First-principles data

HSE06 on r2SCAN+rVV10 geometries predicts that 2H-phase WS₂ (P63/mmc) with 2.08% N-for-S substitution (dopant concentration 7.7×10²⁰ cm⁻³) (bulk layered structure, periodically repeated neutral impurities, r2SCAN+rVV10 lattice of the pure host, spin-orbit coupling not included) (remark: not checked against measurements; its carriers are neither clearly free nor bound) has an energy of the conduction valley at 0.25 of the way from K to H relative to the band edge (undoped host) of 0.123 eV and a change on doping in the energy of the conduction valley at 0.25 of the way from K to H relative to the band edge of -0.101 eV.